{"formula": "isolated slab with 6 metal-atom layers built from bulk ferroelectric Pca21 HfO2 in the (001) orientation", "case": "polar along c, 1×2 in-plane supercell, 2 ion pairs adsorbed (OH⁻ on the positive side, H⁺ on the negative side), 2 substitutional indium on hafnium sites and 1 oxygen vacancy per 52 Å² supercell, dopants in the cation plane nearest the negative polar surface", "xc": "one-shot HSE06 on r²SCAN+rVV10 orbitals and geometries", "remark": "not checked against measurements", "solution energy (taking up bixbyite In2O3 and giving off monoclinic HfO2) [eV per In]": -0.233}